First-principles data

Q: What does PBE+D3 give for Cd₂SSe in R3m, No. 160?
A: The lowest optical phonon at the zone centre (negative if imaginary) is 33.24 cm⁻¹.

Q: What does rigid-ion Morse (force field) give for CaZnSn2O6 in R3?
A: The lowest optical phonon at the zone centre (negative if imaginary) is 122.6 cm⁻¹.

Task: estimate the PBEsol+D3 result for CdZnTe₂ in P3m1, No. 156.
Answer: lowest optical phonon at the zone centre (negative if imaginary) 29.03 cm⁻¹

Q: What does DFT (PBEsol) give for Cs2AgScCl6 in P4/mmm?
A: The lowest optical phonon at the zone centre (negative if imaginary) is 35.67 cm⁻¹.